DFT results

| compound | symmetry | functional | remark | result |
|---|---|---|---|---|
| La6PTe3S2 | No. 12 | r2SCAN+rVV10 | - | mean net atomic charge of La from Bader analysis 1.54 e; mean net atomic charge of P from Bader analysis -1.98 e; mean net atomic charge of Te from Bader analysis -1.35 e; mean net atomic charge of S from Bader analysis -1.60 e |
| Hf3AlO | No. 63 | r2SCAN | - | absorption cross section per unit volume of a small sphere in water from 400 to 700 nm 16 μm²/μm³; absorption cross section per unit volume of a small sphere in water from 700 to 1350 nm 6.8 μm²/μm³ |
| Ca2Zn15In2 | R-3m | r2SCAN | - | ⟨V_Bader⟩(Ca) 14.1 Å³; ⟨V_Bader⟩(Zn) 16.5 Å³; ⟨V_Bader⟩(In) 21.2 Å³ |
| Sr3Pd4Si2 | No. 12 | r2SCAN | - | bulk elastic modulus 69 GPa |
| Mn2O3 | No. 148 | r2SCAN+U | - | nearest-neighbour bond length d(Mn–O) 1.90 Å |
| LaCo2Ni | No. 160 | r2SCAN | - | elastic stiffness C11 168 GPa; elastic stiffness C12 53.0 GPa; elastic stiffness C13 49.5 GPa; elastic stiffness C33 144 GPa; elastic stiffness C44 4.1 GPa; elastic stiffness C14 12.9 GPa |
| TlSbCl4 | No. 14 | r2SCAN+rVV10 | - | energy above hull (E_hull) 6 meV per atom; E_coh 2.88 eV atom⁻¹; density 4.60 g/cm^3; SOC-corrected formation energy -1.110 eV atom⁻¹ |
| Sr2NiPt3Ga4 | No. 115 | r2SCAN | metallic, and in good metals electrons carry most of the heat | B/G ratio 4.88; longitudinal sound velocity 3.70 km/s; transverse sound velocity 1.49 km/s; Debye velocity 1.68 km/s; Debye temperature 187 K; minimum lattice thermal conductivity κ_min 0.52 W/mK |
| Ba3Fe2TeO9 | No. 186 | r2SCAN+U | - | bulk elastic modulus 122 GPa |
| Er6MnTe2 | No. 189 | r2SCAN+rVV10 | - | elastic stiffness C11 108 GPa; elastic stiffness C12 51.3 GPa; elastic stiffness C13 39.1 GPa; elastic stiffness C33 88.1 GPa; elastic stiffness C44 51.1 GPa |
| Cs3NaTh2S6 | No. 12 | r2SCAN+rVV10 | - | energy offset between the first and second valence bands 0.00 eV |
| Y2NiIrGa4 | Amm2 | r2SCAN | - | absorption cross section per unit volume of a small sphere in water from 400 to 700 nm 17 μm²/μm³; absorption cross section per unit volume of a small sphere in water from 700 to 1350 nm 5.7 μm²/μm³ |
| Li2RhGa | No. 216 | r2SCAN | - | plasma frequency ωp 6.71 eV; square root of the mean-square Fermi velocity 8.60 ×10⁵ m/s; figure of merit ρ0λ 9.53 ×10⁻¹⁶ Ω m² |
| CsRbAgCl4 | Cmcm | r2SCAN+rVV10 | - | wavelength of the reflectance dip 400 nm; reflectance at the local minimum of the reflection spectrum 2 % |
| ZrMnFe | No. 74 | r2SCAN | - | ε2^inter(0.5 eV) 57; ε2^inter(0.75 eV) 43; ε2^inter(1 eV) 42; ε2^inter(1.25 eV) 30; ε2^inter(1.5 eV) 29; ε2^inter(2 eV) 28 |
| Ca2NiAsO6 | P21/m | r2SCAN+U | - | maximum spin moment within an atomic sphere 1.22 μ_B; energy change from the most favourable altermagnetic order to the most favourable competing order -62 meV per magnetic atom |